{"formula": "CrAg3S4", "sg": "I-42m", "case": "Br substituting for S, 1 in 16", "xc": "DFT (r2SCAN)", "remark": "doubtful: it includes the strain energy of another functional's geometry", "substitution energy E_sub [eV]": -0.70}
{"formula": "Ti5Ru6Zn", "sg": "#71", "case": "neutral Ru vacancy (VRu) (next to 6 Ru, 6 Ti and 2 Zn), 24 atoms per supercell", "xc": "DFT (r2SCAN)", "mean density of states in a window of roughly ±0.4 eV centred on EF [states/eV per atom]": 0.475}
{"formula": "In2Al4P3Sb3", "sg": "P3m1", "case": "Si substituting for In (next to 3 P and 1 Sb), 1 in 8", "xc": "DFT (r2SCAN)", "remark": "doubtful: the moment doesn't fit the electron count, so bands are partly filled on this k-mesh", "calculated HOMO-LUMO energy gap ΔEHL [eV]": 0.000}
{"formula": "1T-SiTe2", "sg": "P-3m1", "case": "Pb substituting for Si, 1 in 9", "xc": "SevenNet-l3i5 (machine-learned potential)", "remark": "doubtful: it includes the strain energy of another functional's geometry", "substitution energy E_sub [eV]": -0.01}
{"formula": "Hf2RhAu3", "sg": "#99", "xc": "optB88-vdW", "mean density of states in a window of roughly ±0.4 eV centred on EF [states/eV per atom]": 0.448}
{"formula": "Pd4Zn2GaSn", "sg": "#123", "xc": "DFT (r2SCAN)", "mean density of states in a window of roughly ±0.4 eV centred on EF [states/eV per atom]": 0.361}
{"formula": "MgCoGa2", "sg": "P21/c", "xc": "DFT (r2SCAN)", "ΔEf [eV atom⁻¹]": -0.23}
{"formula": "ordered Sn0.4Ge0.6", "sg": "#12", "case": "B-on-Ge substitution (BGe) (site 2 of 3), on 1 of 18 sublattice sites", "xc": "DFT (r2SCAN)", "substitution energy E_sub [eV]": 1.57}
{"formula": "Ga3PAs2", "sg": "#5", "case": "(100) slab, film thickness 11.8 Å", "xc": "vdW-DF-cx", "electron affinity (EA) [eV]": 3.94}
{"formula": "TaWIr6", "sg": "#123", "case": "neutral Ta-on-Ir antisite defect (TaIr) (site 1 of 2), 32-site supercell, all Δμ = 0 relative to the elemental phases", "xc": "r2SCAN+SOC", "remark": "doubtful: it includes the strain energy of another functional's geometry", "formation enthalpy [eV]": 0.19}
{"formula": "Cs2RbOCl", "sg": "Cmcm", "case": "N substituting for O, 1 in 6", "xc": "HSE06+SOC", "calculated largest eigenvalue gap in the neighborhood of the Fermi level [eV]": 1.353, "calculated HOMO-LUMO energy gap ΔEHL [eV]": 1.353, "total spin moment per cell [Bohr magnetons]": 1, "largest on-site spin moment [Bohr magnetons]": 0.589, "largest magnitude of the atomic orbital moment μL [Bohr magnetons]": 0.030}
{"formula": "Sr2Ag2Ga", "sg": "#15", "xc": "AM05", "remark": "doubtful: it includes the strain energy of another functional's geometry", "ΔEf [eV atom⁻¹]": -0.34}
{"formula": "B5P2AsSb2", "sg": "#5", "case": "(100) slab, film thickness 11.5 Å", "xc": "HISS", "IP [eV]": 5.30}
{"formula": "Cu2MoCl6", "case": "neutral Cl vacancy in a sheet, 36-atom cell", "xc": "DFT-PBEsol", "remark": "doubtful", "E_vac − EF [eV]": 5.50}
{"formula": "AgCu4Al3", "sg": "#156", "case": "Au-on-Cu substitution (AuCu) (next to 6 Al and 6 Cu), 6.25% Au doping", "xc": "DFT (r2SCAN)", "length of lattice vector a [Å]": 2.756, "unit-cell edge length c [Å]": 16.98, "⟨d⟩ from the doped site to its 12 NNs [Å]": 2.712, "volume change per atom [%]": 1.479}
{"formula": "Ti4Fe2Ir4Pd2ZnGa3", "sg": "#42", "xc": "DFT (r2SCAN)", "average nearest-neighbor distance around Ga (CN = 14) [Å]": 2.807}
{"formula": "Sr2Ni3", "case": "(110) film, about 9 Å thick", "xc": "vdW-DF2", "E_vac − EF [eV]": 3.25}
{"formula": "WP2", "sg": "#12", "case": "neutral interstitial Cu (Cu_i), 36 atoms per supercell", "xc": "mBEEF", "remark": "doubtful: the average over energy may be far from the value at the Fermi level itself, and can even change the other way", "mean density of states in a window of roughly ±0.4 eV centred on EF [states/eV per atom]": 0.274}
{"formula": "ZrAgAl", "sg": "P-6m2", "case": "(11-20) surface, 4.5 Å film", "xc": "DFT (r2SCAN)", "average nearest-neighbor distance ⟨dNN⟩ [Å]": 2.821, "slab thickness d between the centres of the outermost atoms [Å]": 2.630, "minimum atomic pair distance r_min [Å]": 2.766}
{"formula": "CuAl2Se4", "sg": "P-42m", "xc": "DFT (r2SCAN)", "mean density of states in a window of roughly ±0.4 eV centred on EF [states/eV per atom]": 0.513}
{"formula": "EuFCl", "sg": "P4/nmm", "case": "(100) surface, 8.0 Å film", "xc": "hybrid DFT (HSE06)", "electron affinity (EA) [eV]": 1.32}
{"formula": "La3Zn2Sn2", "sg": "Immm", "case": "neutral O interstitial, 35-atom cell", "xc": "r2SCAN+D3(BJ)", "mean density of states in a window of roughly ±0.4 eV centred on EF [states/eV per atom]": 0.691}
{"formula": "HfRh6Si4", "sg": "#187", "case": "Co-on-Rh substitution (CoRh) (5-fold site), on 1 of 18 sublattice sites", "xc": "DFT-PBEsol", "mean density of states in a window of roughly ±0.4 eV centred on EF [states/eV per atom]": 0.419}
{"formula": "Sr3Al2SnGe", "sg": "#44", "case": "(100) slab, film thickness 10.8 Å", "xc": "DFT-PBEsol", "E_vac − EF [eV]": 3.52}
{"formula": "Pb3SnS2Se2", "sg": "P4/mmm", "case": "(110) surface, 8.9 Å film", "xc": "hybrid DFT (HSE06)", "electron affinity (EA) [eV]": 3.40}
{"formula": "Sr2AlGeP", "sg": "#11", "case": "(010) slab, film thickness 16.9 Å", "xc": "HISS", "calculated smallest direct gap [eV]": 0.931}
{"formula": "ZrNbGe2Sb2", "sg": "#99", "case": "neutral Zr-on-Ge antisite defect (ZrGe), 24-site supercell, all Δμ = 0 relative to the elemental phases", "xc": "hybrid DFT (HSE06)", "remark": "doubtful: it includes the strain energy of another functional's geometry", "formation enthalpy [eV]": 1.90}
{"formula": "La2RhAs2", "sg": "#194", "case": "(11-20) slab, film thickness 8.5 Å", "xc": "r2SCAN+rVV10", "mean density of states in a window of roughly ±0.2 eV centred on EF [states/eV per atom]": 0.680}
{"formula": "KICl2", "sg": "#166", "case": "Br-on-I substitution (BrI), on 1 of 7 sublattice sites", "xc": "hybrid DFT (HSE06)", "calculated largest eigenvalue gap in the neighborhood of the Fermi level [eV]": 3.145, "calculated HOMO-LUMO energy gap ΔEHL [eV]": 3.145}
{"formula": "Fe2PtNi4", "sg": "#8", "xc": "hybrid DFT (HSE06)", "remark": "doubtful: it includes the strain energy of another functional's geometry", "ΔEf [eV atom⁻¹]": -0.25}
{"formula": "ordered Sn0.5Ge0.5Se", "sg": "#14", "case": "2D slab, number of layers: 2", "xc": "DFT (LDA)", "reciprocal of the direction-averaged inverse hole effective mass [m_0]": 0.628}
{"formula": "PrTiGe", "sg": "#129", "case": "(100) slab, film thickness 4.0 Å", "xc": "SevenNet-l3i5 (machine-learned potential)", "γ_surf [J m⁻²]": 1.05}